Relaxed structures from a DFT study of Bi on Si's site at the perfect screw dislocation in Si (Fd-3m)

They can include metastable forms and reference structures, such as a clean host or a free molecule. Learned potentials proposed many of the starting structures, and made any amorphous part.

The defect in the dipole's cell (BiSi575, net moment 1 μB), relaxed in r2SCAN:
576
Lattice="20.3435 -18.8596 1.9249 19.8426 18.8596 -1.9245 0 0 15.3992" pbc="T T T"
Si 28.891 9.82 -0.964
Si 13.283 8.964 -0.686
Si 26.655 9.084 -0.743
Si 24.422 5.967 -0.555
Si 13.278 6.609 -0.623
Si 15.501 9.774 -0.552
Si 24.411 13.012 -0.578
Si 17.758 5.881 -0.463
Si 19.974 6.691 -0.456
Si 19.969 9.047 -0.497
Si 22.19 9.853 -0.541
Si 15.503 12.132 -0.519
Si 22.186 12.21 -0.488
Si 17.72 12.937 -0.446
Si 17.786 3.527 -0.322
Si 17.701 15.291 -0.316
Si 19.912 16.109 -0.294
Si 15.734 0.365 -0.025
Si 39.065 0.388 0.005
Si 19.852 18.459 -0.048
Si 13.571 -0.455 0.053
Si 5.598 0.44 0.081
Si 28.804 0.561 0.192
Si 24.649 -3.507 0.408
Si 13.508 -2.813 0.364
Si 5.487 2.783 0.361
Si 34.53 3.476 0.378
Si 32.311 2.657 0.49
Si 11.322 -3.702 0.645
Si 26.865 -2.694 0.574
Si 7.719 3.504 0.612
Si 11.309 -6.02 0.717
Si 7.712 5.878 0.71
Si 29.152 -6.694 0.848
Si 30.017 6.679 0.832
Si 29.149 -9.053 0.927
Si 30.023 9.036 0.912
Si 9.056 -6.682 1.04
Si 9.928 9.006 0.981
Si 9.927 6.644 1.057
Si 31.361 -5.91 1.188
Si 27.755 3.702 1.207
Si 27.763 6.02 1.152
Si 12.161 9.757 1.196
Si 25.543 9.853 1.233
Si 31.355 -3.534 1.276
Si 14.407 5.845 1.348
Si 25.545 12.217 1.297
Si 6.765 -2.665 1.378
Si 12.203 2.674 1.352
Si 16.628 6.649 1.438
Si 23.314 6.72 1.395
Si 16.623 9.005 1.389
Si 23.313 9.076 1.367
Si 18.842 9.812 1.429
Si 14.379 12.913 1.394
Si 4.545 -3.485 1.498
Si 33.585 -2.804 1.528
Si 25.54 2.886 1.481
Si 14.422 3.487 1.494
Si 21.096 5.914 1.475
Si 18.836 12.166 1.473
Si 21.054 12.973 1.461
Si 10.287 -0.552 1.605
Si 25.387 0.555 1.625
Si 18.908 2.741 1.636
Si 21.116 3.558 1.607
Si 21.028 15.326 1.602
Si 33.484 -0.458 1.795
Si 23.296 -0.383 1.903
Si 2.199 0.417 1.905
Si 12.405 0.351 1.887
Si 18.984 0.391 1.907
Si 35.706 0.361 1.901
Si 16.78 -0.43 1.959
Si 6.677 -0.341 2.028
Si 19.159 -16.12 2.176
Si 21.37 -15.306 2.201
Si 21.286 -3.536 2.223
Si 16.836 -2.783 2.193
Si 21.348 -12.952 2.334
Si 19.092 -6.698 2.344
Si 14.624 -3.589 2.294
Si 23.504 -2.724 2.27
Si 35.656 2.705 2.255
Si 4.362 3.572 2.287
Si 16.885 -12.217 2.369
Si 23.567 -12.152 2.413
Si 16.878 -9.859 2.423
Si 23.566 -9.795 2.448
Si 19.1 -9.056 2.385
Si 14.635 -5.943 2.422
Si 21.312 -5.893 2.36
Si 14.661 -13.02 2.455
Si 25.792 -6.638 2.529
Si 10.157 -2.775 2.513
Si 31.177 3.513 2.533
Si 12.417 -9.087 2.618
Si 25.787 -8.993 2.589
Si 12.42 -6.739 2.629
Si 28.056 -3.539 2.603
Si 28.039 -5.901 2.717
Si 29.044 0.647 2.652
Si 8.814 2.864 2.659
Si 31.163 5.872 2.683
Si 8.711 0.558 2.934
Si 28.892 9.829 2.893
Si 7.935 -5.867 3.032
Si 11.059 5.843 3.049
Si 32.509 -6.751 3.112
Si 28.925 2.919 3.052
Si 26.658 6.718 3.143
Si 26.661 9.076 3.136
Si 7.948 -3.498 3.154
Si 30.256 -2.785 3.225
Si 11.063 3.478 3.187
Si 13.282 6.633 3.233
Si 13.277 8.995 3.17
Si 24.43 5.946 3.319
Si 15.502 9.782 3.299
Si 22.186 9.847 3.307
Si 15.497 12.138 3.33
Si 24.408 13.001 3.261
Si 34.713 -3.591 3.446
Si 24.437 3.592 3.444
Si 17.751 5.873 3.385
Si 19.97 6.684 3.391
Si 19.966 9.04 3.351
Si 22.184 12.203 3.359
Si 17.715 12.944 3.405
Si 36.925 -2.783 3.549
Si 3.395 -2.717 3.481
Si 15.56 2.698 3.475
Si 17.774 3.517 3.523
Si 17.693 15.3 3.538
Si 22.23 2.78 3.555
Si 19.905 16.111 3.561
Bi 26.783 -0.348 3.713
Si 3.243 -0.378 3.82
Si 36.876 -0.43 3.778
Si 15.604 0.356 3.833
Si 22.287 0.432 3.832
Si 39.083 0.386 3.831
Si 19.833 18.46 3.826
Si 13.381 -0.462 3.934
Si 20.1 -0.399 3.86
Si 5.408 0.435 3.9
Si 32.533 0.356 3.85
Si 22.495 -16.094 4.1
Si 18.031 -15.345 4.134
Si 17.957 -3.567 4.133
Si 20.168 -2.75 4.117
Si 30.422 -0.561 4.112
Si 13.493 -2.805 4.212
Si 5.474 2.792 4.212
Si 34.521 3.489 4.242
Si 18.006 -12.99 4.274
Si 24.689 -12.935 4.34
Si 20.226 -12.186 4.268
Si 20.217 -9.83 4.313
Si 15.76 -6.723 4.335
Si 22.427 -6.679 4.312
Si 17.978 -5.922 4.263
Si 24.607 -3.535 4.274
Si 13.549 -12.23 4.427
Si 15.763 -9.078 4.364
Si 22.439 -9.034 4.36
Si 24.65 -5.89 4.416
Si 32.298 2.682 4.373
Si 26.912 -12.157 4.514
Si 13.545 -9.879 4.497
Si 26.913 -9.803 4.531
Si 11.261 -3.527 4.46
Si 26.877 -2.939 4.474
Si 7.659 3.68 4.499
Si 11.267 -5.902 4.554
Si 7.671 5.998 4.577
Si 29.154 -6.703 4.715
Si 30.018 6.652 4.677
Si 29.145 -9.059 4.78
Si 9.932 9.014 4.835
Si 30.018 9.016 4.758
Si 9.051 -6.667 4.899
Si 9.924 6.658 4.903
Si 31.403 -6.028 5.026
Si 27.799 5.881 5.019
Si 31.419 -3.708 5.095
Si 27.808 3.501 5.117
Si 12.159 9.772 5.073
Si 25.528 9.874 5.08
Si 25.531 12.228 5.15
Si 6.774 -2.697 5.198
Si 12.213 2.645 5.23
Si 14.406 5.832 5.195
Si 23.304 6.723 5.247
Si 16.623 9.003 5.237
Si 23.307 9.077 5.217
Si 4.552 -3.502 5.336
Si 14.431 3.469 5.347
Si 21.088 5.915 5.325
Si 16.627 6.644 5.288
Si 18.845 9.81 5.276
Si 18.84 12.167 5.318
Si 14.383 12.913 5.254
Si 21.06 12.977 5.308
Si 33.602 -2.811 5.378
Si 25.557 2.829 5.387
Si 21.039 15.332 5.447
Si 8.692 0.528 5.454
Si 18.898 2.741 5.482
Si 21.107 3.561 5.459
Si 33.677 -0.453 5.692
Si 6.573 -0.374 5.733
Si 18.965 0.389 5.733
Si 16.777 -0.435 5.76
Si 23.396 -0.383 5.788
Si 2.197 0.414 5.804
Si 35.839 0.364 5.766
Si 12.302 0.32 5.88
Si 25.556 0.523 5.878
Si 19.165 -16.124 6.021
Si 21.377 -15.316 6.047
Si 16.828 -2.785 6.033
Si 14.618 -3.596 6.138
Si 21.286 -3.534 6.078
Si 23.503 -2.724 6.146
Si 35.677 2.704 6.098
Si 4.359 3.569 6.143
Si 21.353 -12.961 6.182
Si 16.884 -12.212 6.223
Si 19.1 -9.052 6.238
Si 19.093 -6.696 6.2
Si 21.313 -5.891 6.214
Si 14.662 -13.013 6.318
Si 23.572 -12.162 6.264
Si 16.879 -9.855 6.276
Si 23.564 -9.808 6.3
Si 14.633 -5.95 6.263
Si 12.408 -9.09 6.44
Si 25.792 -9.035 6.437
Si 12.409 -6.733 6.431
Si 25.783 -6.676 6.382
Si 8.823 2.749 6.366
Si 31.122 3.479 6.419
Si 28.035 -3.583 6.506
Si 10.166 -2.885 6.505
Si 31.133 5.849 6.543
Si 28.02 -5.934 6.593
Si 30.356 -0.578 6.648
Si 28.889 9.816 6.737
Si 10.268 -0.58 6.783
Si 7.918 -5.863 6.891
Si 30.273 -2.889 6.94
Si 11.043 5.839 6.892
Si 26.647 6.726 6.947
Si 32.506 -6.733 7.012
Si 7.918 -3.498 7.032
Si 11.03 3.473 7.009
Si 13.284 8.963 7.014
Si 26.654 9.075 6.958
Si 28.913 2.755 7.065
Si 13.278 6.608 7.077
Si 15.502 9.774 7.148
Si 24.41 13.012 7.121
Si 17.758 5.88 7.237
Si 24.423 5.954 7.166
Si 19.974 6.69 7.245
Si 19.968 9.046 7.203
Si 22.189 9.853 7.159
Si 15.503 12.132 7.181
Si 22.186 12.21 7.211
Si 34.711 -3.593 7.303
Si 3.415 -2.719 7.322
Si 15.577 2.706 7.333
Si 24.426 3.606 7.304
Si 17.721 12.937 7.254
Si 36.921 -2.781 7.41
Si 22.222 2.774 7.4
Si 17.785 3.526 7.379
Si 17.701 15.291 7.384
Si 19.912 16.109 7.405
Si 32.393 0.322 7.553
Si 3.373 -0.376 7.678
Si 20.054 -0.403 7.699
Si 36.88 -0.432 7.679
Si 15.734 0.364 7.675
Si 22.249 0.422 7.663
Si 39.067 0.389 7.706
Si 19.854 18.46 7.652
Si 13.571 -0.456 7.751
Si 26.67 -0.388 7.768
Si 5.598 0.439 7.781
Si 22.489 -16.093 7.961
Si 18.043 -15.337 7.979
Si 17.942 -3.567 7.981
Si 20.152 -2.754 7.965
Si 28.786 0.536 7.981
Si 18.014 -12.984 8.122
Si 20.233 -12.18 8.115
Si 17.966 -5.923 8.114
Si 24.641 -3.518 8.124
Si 13.507 -2.814 8.063
Si 5.487 2.782 8.061
Si 34.525 3.471 8.079
Si 24.69 -12.936 8.201
Si 20.224 -9.826 8.161
Si 15.752 -9.083 8.215
Si 22.445 -9.025 8.208
Si 15.746 -6.726 8.187
Si 22.437 -6.669 8.162
Si 32.306 2.649 8.197
Si 13.524 -12.231 8.281
Si 13.523 -9.866 8.345
Si 24.66 -5.876 8.263
Si 11.322 -3.703 8.344
Si 26.861 -2.718 8.289
Si 7.72 3.502 8.313
Si 26.906 -12.14 8.414
Si 26.911 -9.792 8.412
Si 11.308 -6.022 8.417
Si 7.713 5.875 8.412
Si 30.012 6.67 8.534
Si 29.15 -9.063 8.641
Si 29.155 -6.707 8.577
Si 30.021 9.029 8.613
Si 9.055 -6.685 8.74
Si 9.93 9 8.689
Si 9.928 6.639 8.761
Si 31.364 -5.911 8.892
Si 27.742 3.685 8.927
Si 27.759 6.005 8.858
Si 12.162 9.756 8.897
Si 25.542 9.854 8.93
Si 31.362 -3.535 8.985
Si 14.406 5.844 9.047
Si 25.544 12.217 8.995
Si 6.764 -2.666 9.077
Si 12.203 2.673 9.051
Si 16.627 6.649 9.137
Si 23.31 6.726 9.101
Si 16.622 9.005 9.088
Si 23.311 9.08 9.068
Si 18.842 9.812 9.128
Si 14.381 12.913 9.095
Si 4.545 -3.486 9.197
Si 33.589 -2.804 9.231
Si 25.554 2.804 9.218
Si 14.421 3.486 9.193
Si 21.094 5.913 9.177
Si 18.836 12.167 9.172
Si 21.053 12.975 9.159
Si 10.286 -0.552 9.303
Si 18.905 2.74 9.338
Si 21.114 3.556 9.313
Si 21.027 15.327 9.301
Si 33.48 -0.458 9.499
Si 23.328 -0.384 9.626
Si 2.2 0.417 9.605
Si 12.405 0.35 9.585
Si 18.973 0.39 9.617
Si 25.488 0.447 9.569
Si 35.703 0.362 9.602
Si 16.772 -0.432 9.662
Si 6.678 -0.342 9.728
Si 19.159 -16.12 9.876
Si 21.37 -15.306 9.901
Si 21.278 -3.541 9.923
Si 16.832 -2.785 9.894
Si 21.349 -12.951 10.034
Si 19.089 -6.702 10.045
Si 14.621 -3.591 9.994
Si 23.488 -2.725 9.978
Si 35.658 2.706 9.954
Si 4.363 3.573 9.987
Si 16.881 -12.22 10.07
Si 23.568 -12.151 10.113
Si 16.876 -9.862 10.123
Si 23.567 -9.794 10.15
Si 19.098 -9.058 10.085
Si 14.633 -5.946 10.122
Si 21.308 -5.896 10.061
Si 14.657 -13.025 10.156
Si 25.791 -6.638 10.232
Si 10.156 -2.775 10.211
Si 31.153 3.484 10.237
Si 12.413 -9.091 10.318
Si 25.787 -8.992 10.291
Si 12.417 -6.743 10.329
Si 28.041 -3.511 10.32
Si 28.029 -5.878 10.427
Si 8.815 2.862 10.36
Si 31.151 5.849 10.383
Si 28.803 0.558 10.504
Si 8.712 0.557 10.634
Si 28.892 9.83 10.592
Si 7.935 -5.866 10.731
Si 11.061 5.838 10.75
Si 32.511 -6.752 10.815
Si 28.904 2.867 10.762
Si 26.654 6.725 10.84
Si 26.659 9.081 10.834
Si 7.948 -3.498 10.853
Si 30.253 -2.78 10.925
Si 11.063 3.475 10.887
Si 13.283 6.632 10.933
Si 13.278 8.994 10.87
Si 24.43 5.945 11.016
Si 15.503 9.782 10.999
Si 22.183 9.855 11.004
Si 15.498 12.138 11.031
Si 24.408 13.002 10.959
Si 34.714 -3.591 11.148
Si 24.443 3.59 11.14
Si 17.749 5.874 11.085
Si 19.967 6.686 11.091
Si 19.965 9.042 11.05
Si 22.183 12.208 11.058
Si 17.715 12.944 11.105
Si 36.925 -2.783 11.249
Si 3.395 -2.717 11.18
Si 15.558 2.698 11.175
Si 17.771 3.518 11.223
Si 17.693 15.3 11.238
Si 22.236 2.774 11.256
Si 19.905 16.111 11.261
Si 26.772 -0.343 11.415
Si 3.244 -0.377 11.52
Si 36.877 -0.429 11.477
Si 15.596 0.356 11.534
Si 22.286 0.423 11.536
Si 32.507 0.359 11.542
Si 39.083 0.387 11.53
Si 19.833 18.461 11.525
Si 13.375 -0.462 11.634
Si 20.097 -0.401 11.564
Si 5.409 0.435 11.599
Si 22.496 -16.093 11.8
Si 18.033 -15.343 11.833
Si 17.953 -3.569 11.834
Si 20.164 -2.752 11.817
Si 30.392 -0.554 11.813
Si 13.492 -2.806 11.912
Si 5.474 2.792 11.912
Si 34.523 3.491 11.939
Si 18.008 -12.987 11.974
Si 24.689 -12.934 12.04
Si 20.229 -12.18 11.968
Si 20.223 -9.823 12.012
Si 15.757 -6.727 12.035
Si 22.441 -6.66 12.011
Si 17.975 -5.924 11.964
Si 24.641 -3.49 11.961
Si 13.539 -12.241 12.127
Si 15.758 -9.083 12.064
Si 22.446 -9.019 12.059
Si 24.664 -5.853 12.112
Si 26.859 -2.666 12.092
Si 32.302 2.685 12.069
Si 26.913 -12.157 12.214
Si 13.539 -9.888 12.196
Si 26.913 -9.802 12.231
Si 11.26 -3.527 12.159
Si 7.659 3.68 12.199
Si 11.267 -5.901 12.253
Si 7.672 5.998 12.276
Si 29.149 -6.694 12.414
Si 30.018 6.657 12.373
Si 29.142 -9.053 12.481
Si 9.933 9.013 12.53
Si 30.02 9.02 12.456
Si 9.051 -6.667 12.598
Si 9.925 6.657 12.601
Si 31.401 -6.026 12.725
Si 27.799 5.9 12.715
Si 31.414 -3.707 12.795
Si 27.8 3.529 12.795
Si 12.159 9.773 12.772
Si 25.528 9.879 12.778
Si 25.53 12.231 12.849
Si 6.774 -2.696 12.897
Si 12.213 2.644 12.931
Si 14.406 5.832 12.896
Si 23.299 6.735 12.935
Si 16.623 9.003 12.937
Si 23.305 9.086 12.912
Si 4.552 -3.501 13.035
Si 14.43 3.469 13.048
Si 21.087 5.917 13.023
Si 16.626 6.645 12.988
Si 18.844 9.811 12.976
Si 18.841 12.168 13.018
Si 14.382 12.914 12.952
Si 21.06 12.978 13.009
Si 33.597 -2.811 13.077
Si 25.571 2.802 13.062
Si 21.039 15.333 13.147
Si 8.693 0.528 13.155
Si 18.897 2.742 13.179
Si 21.106 3.562 13.153
Si 25.688 0.457 13.34
Si 33.668 -0.45 13.379
Si 6.573 -0.374 13.433
Si 18.955 0.39 13.427
Si 16.77 -0.435 13.458
Si 23.462 -0.369 13.461
Si 2.197 0.415 13.503
Si 35.833 0.364 13.46
Si 12.301 0.32 13.582
Si 19.167 -16.123 13.72
Si 21.379 -15.314 13.746
Si 16.827 -2.784 13.733
Si 14.618 -3.595 13.839
Si 21.293 -3.528 13.775
Si 23.509 -2.711 13.828
Si 35.678 2.705 13.796
Si 4.359 3.571 13.842
Si 21.355 -12.958 13.881
Si 16.885 -12.21 13.922
Si 19.102 -9.049 13.937
Si 19.097 -6.693 13.898
Si 21.317 -5.885 13.912
Si 14.663 -13.012 14.016
Si 23.574 -12.157 13.962
Si 16.88 -9.853 13.975
Si 23.568 -9.801 13.998
Si 14.633 -5.949 13.963
Si 12.408 -9.088 14.139
Si 25.795 -9.021 14.133
Si 12.41 -6.731 14.13
Si 25.789 -6.659 14.072
Si 28.007 -3.505 14.136
Si 8.823 2.749 14.065
Si 31.134 3.493 14.109
Si 10.166 -2.884 14.205
Si 31.139 5.861 14.239
Si 28.013 -5.874 14.267
Si 30.381 -0.585 14.316
Si 10.268 -0.579 14.484
Si 7.918 -5.861 14.589
Si 30.257 -2.886 14.634
Si 11.043 5.839 14.591
Si 26.648 6.738 14.641
Si 32.505 -6.732 14.709
Si 7.918 -3.497 14.732
Si 28.919 2.789 14.73
Si 11.03 3.473 14.709
Si 34.709 -3.592 15.001
Si 3.415 -2.719 15.022
Si 15.578 2.706 15.033
Si 24.421 3.623 14.954
Si 36.919 -2.781 15.109
Si 22.224 2.779 15.092
Si 32.4 0.327 15.25
Si 22.261 0.423 15.32
Si 3.373 -0.376 15.377
Si 20.062 -0.4 15.38
Si 26.683 -0.373 15.363
Si 36.877 -0.432 15.374
Si 22.49 -16.092 15.661
Si 18.044 -15.336 15.678
Si 17.948 -3.563 15.681
Si 20.159 -2.749 15.661
Si 18.016 -12.982 15.82
Si 20.234 -12.178 15.813
Si 17.969 -5.92 15.812
Si 24.691 -12.934 15.899
Si 20.226 -9.823 15.86
Si 15.755 -9.079 15.914
Si 22.448 -9.02 15.907
Si 15.749 -6.723 15.885
Si 22.442 -6.663 15.86
Si 13.528 -12.224 15.979
Si 13.526 -9.861 16.044
Si 24.667 -5.867 15.957
Si 26.906 -12.137 16.112
Si 26.911 -9.787 16.107
